Calculated properties

crystal & case & theory & result \\
\hline
layered hexagonal phase of Al$_{0.75}$Sc$_{0.25}$N containing magnesium at 8.33% and hafnium at 8.33% of the cation sites, constrained to stay flat & zero pressure, one Al$_{28}$Sc$_{12}$Hf$_{4}$Mg$_{4}$N$_{48}$ SQS & r2SCAN+rVV10 & effective coordination number of Al 4.4; average bond length of Al 1.974 Å; effective coordination number of Hf 4.8; average bond length of Hf 2.083 Å; effective coordination number of Sc 4.9; average bond length of Sc 2.116 Å \\
rock-salt AlN co-doped with 8.33 at.% Zn and 8.33 at.% Ge (cation basis) & zero pressure, one Al$_{40}$Zn$_{4}$Ge$_{4}$N$_{48}$ SQS & r2SCAN+rVV10 & effective coordination number of Al 5.9; average bond length of Al 2.026 Å; effective coordination number of Ge 5.9; average bond length of Ge 2.005 Å; effective coordination number of Zn 6.0; average bond length of Zn 2.125 Å \\
zinc blende AlN with Ti on 8.33% of the cation sites and C on 8.33% of the anion sites & stress-free, one quasi-random Al44Ti4C4N44 cell & r2SCAN+rVV10 & effective coordination number of Al 4.0; average bond length of Al 1.901 Å; effective coordination number of Ti 4.0; average bond length of Ti 1.950 Å; effective coordination number of N 4.0; average bond length of N 1.901 Å \\
ZB AlN containing 25% beryllium and 25% zirconium (cation basis) & zero pressure, one Al$_{24}$Be$_{12}$Zr$_{12}$N$_{48}$ SQS & r2SCAN+rVV10 & effective coordination number of Al 4.0; average bond length of Al 1.897 Å; effective coordination number of Zr 4.0; average bond length of Zr 2.058 Å; effective coordination number of Be 3.6; average bond length of Be 1.805 Å \\
layered hexagonal (held flat) AlN with Mg on 25% of the cation sites and Zr on 25% of the cation sites, with the dopants filling whole columns along c & Al$_{24}$Mg$_{12}$Zr$_{12}$N$_{48}$ cell at its equilibrium lattice parameters & r2SCAN+rVV10 & effective coordination number of Al 4.1; average bond length of Al 1.954 Å; effective coordination number of Mg 4.8; average bond length of Mg 2.127 Å; effective coordination number of Zr 4.7; average bond length of Zr 2.110 Å \\